Computed values

| formula | symmetry | case | functional | remark | result |
|---|---|---|---|---|---|
| Sr2PtZn | Amm2 | - | BLYP | - | density of states within about 0.4 eV of the Fermi level 0.536 states/eV per atom |
| MgRh3B | Pm-3m | neutral boron interstitial, 35-atom supercell | HSE | - | density of states within about 0.4 eV of the Fermi level 0.453 states/eV per atom |
| W8Mo | I4/mmm | - | r2SCAN+SOC | - | density of states within about 0.4 eV of the Fermi level 0.430 states/eV per atom |
| BaAu11Zn | P-1 | neutral interstitial nitrogen, 26-atom supercell | AM05 | - | density of states within about 0.4 eV of the Fermi level 0.297 states/eV per atom |
| TiMn3Ir2Al2 | P-4m2 | tungsten-for-titanium substitution, 1 of 4 replaced | GGA-PBEsol | doubtful | density of states within about 0.4 eV of the Fermi level 0.525 states/eV per atom; spin polarisation near the Fermi level 65.79 %; net spin moment of the cell 6.177 μB; largest spin moment on one atom 2.677 μB |
| TaNb5S8 | Pm | - | r²SCAN | - | density of states within about 0.4 eV of the Fermi level 0.413 states/eV per atom; energy of mixing from Nb3S4 and Ta3S4 in the P63/m structure -2.350 meV/atom |
| ε-Mn4N | - | indium-for-manganese substitution (12-fold site), 1 of 32 replaced | r²SCAN | - | density of states within about 0.4 eV of the Fermi level 0.694 states/eV per atom; spin polarisation near the Fermi level -46.18 %; net spin moment of the cell 106.8 μB; largest spin moment on one atom 4.023 μB |
| ZrSe3 | - | atomically thin sheet | WC | - | density of states within about 0.4 eV of the Fermi level 0.074 states/eV per atom |
| Ag2Au6InSb | C2 | - | GGA-PBEsol | - | density of states within about 0.4 eV of the Fermi level 0.276 states/eV per atom; highest zone-centre vibration of the computed cell 148.1 cm⁻¹; energy of mixing from AgAu3Sb and AgAu3In in the C2/c structure -5.081 meV/atom |
| CoSn2 | I4/mcm | Nb substituting for Sn, 6.25% Nb | HSE | - | density of states within about 0.4 eV of the Fermi level 0.350 states/eV per atom |
| Ti2GaC MAX phase | - | tantalum-for-titanium substitution, 1 of 16 replaced | r²SCAN | - | density of states within about 0.4 eV of the Fermi level 0.346 states/eV per atom |
| Ag9Ge2O8I | C2/m | nitrogen-for-oxygen substitution (site 3 of 3), 1 of 16 replaced | r²SCAN | - | density of states within about 0.4 eV of the Fermi level 0.256 states/eV per atom |
| beta-Ti3Au | - | - | HSE | doubtful: the average over energy may be far from the value at the Fermi level itself, and can even change the other way | density of states within about 0.4 eV of the Fermi level 0.620 states/eV per atom |
| Ti3AlC | Pm-3m | Nb substituting for Ti, 1 in 24 | HSE | - | density of states within about 0.4 eV of the Fermi level 0.457 states/eV per atom |
| Cu2RhSe4 | P2/m | neutral selenium vacancy (next to 2 Cu and 2 Rh), 28-atom supercell | GGA-PBEsol | - | density of states within about 0.4 eV of the Fermi level 0.412 states/eV per atom |
| Ti6CoCu5 | Cmm2 | - | r²SCAN | - | density of states within about 0.4 eV of the Fermi level 0.726 states/eV per atom |
| Y3Al2 | P4/mbm | neutral yttrium vacancy (4-fold site), 30-atom supercell | r²SCAN | - | density of states within about 0.4 eV of the Fermi level 1.029 states/eV per atom |
| Ca2MgAu | P4/mmm | neutral calcium vacancy, 32-atom supercell | r2SCAN+SOC | - | density of states within about 0.4 eV of the Fermi level 0.642 states/eV per atom |
| Pd2SbTe3 | P-3 | bismuth-for-antimony substitution, 1 of 6 replaced | MS-PBEl | - | density of states within about 0.4 eV of the Fermi level 0.465 states/eV per atom |
| ZrWN2 | P-6m2 | - | HSE12s | - | density of states within about 0.4 eV of the Fermi level 0.314 states/eV per atom |
| Co3NiP4 | Pm | gold-for-cobalt substitution (site 1 of 3), 1 of 12 replaced | r²SCAN | - | density of states within about 0.4 eV of the Fermi level 0.519 states/eV per atom |
| V2GaC MAX phase | - | chromium-for-vanadium substitution, 1 of 16 replaced | r²SCAN | - | density of states within about 0.4 eV of the Fermi level 0.576 states/eV per atom |
| SnGe14C | P3m1 | neutral Ge vacancy (site 13 of 14), 48-atom cell | HSE | - | density of states within about 0.4 eV of the Fermi level 0.170 states/eV per atom |
| TiHfCN | Pmm2 | neutral hafnium-on-titanium antisite (next to 4 C and 2 N), 32-atom supercell | TM | - | density of states within about 0.4 eV of the Fermi level 0.272 states/eV per atom |
| NbMo2Se4Te2 | - | neutral molybdenum vacancy (next to 6 Se) in a sheet, 27-atom supercell | GGA-PBEsol | - | density of states within about 0.4 eV of the Fermi level 0.479 states/eV per atom |
| Ca2PtPd3Ga4 | P-4m2 | neutral calcium-on-palladium antisite (5-fold site), 30-atom supercell | GGA-PBEsol | - | density of states within about 0.4 eV of the Fermi level 0.440 states/eV per atom |
| Pt5PdZn2 | Pbam | - | HSE | - | density of states within about 0.4 eV of the Fermi level 0.643 states/eV per atom |
| BaGa2Ge2 | P-3m1 | - | r2SCAN+D3(BJ) | - | density of states within about 0.4 eV of the Fermi level 0.205 states/eV per atom |
| Hf2ZrNbN4 | Pmm2 | Mo substituting for Nb, 1 in 4 | r2SCAN+SOC | - | density of states within about 0.4 eV of the Fermi level 0.324 states/eV per atom |
| Ni3O4 | Cmmm | neutral nickel vacancy (site 2 of 2), 28-atom supercell | r²SCAN | - | density of states within about 0.4 eV of the Fermi level 0.250 states/eV per atom; spin polarisation near the Fermi level 73.80 %; net spin moment of the cell 12 μB; largest spin moment on one atom 1.548 μB |
| Cu2BiO4 | C2/c | - | GGA-PBEsol | doubtful: it relaxed to a cell whose proportions differ from the given one's by over 8% | density of states within about 0.4 eV of the Fermi level 0.459 states/eV per atom; spin polarisation near the Fermi level 7.40 %; largest spin moment on one atom 0.089 μB |
| Ni11SbGe4S16 | I-4m2 | - | HSEsol | - | density of states within about 0.4 eV of the Fermi level 0.524 states/eV per atom |